Formula	Case	Functional	Remark	Core-level Hf 4f7/2 binding energy (from the vacuum level of the adsorbate-free surface, calibrated to one measured line) [eV]
hydroxylated m-HfO2(-111) slab with 2.3 singly coordinated and 2.3 bridge-bonded OH groups per nm² of surface	surface Hf atom (bonded to 6 O, and to Cl of the adsorbate; 1.6 Å below the adsorbate-free surface's top heavy atom; one of 3 alike) beside reacted Si2Cl6 (split into Cl5Si2 (on Hf and O) and Cl (on Hf)), coverage 0.76 per nm²	PBEsol ΔSCF on r2SCAN+rVV10 geometries	its lab check passed, but had no case like this; its calibration, in a metal, may not carry over; other products may be lower; less sure for a transition metal in a compound	21.13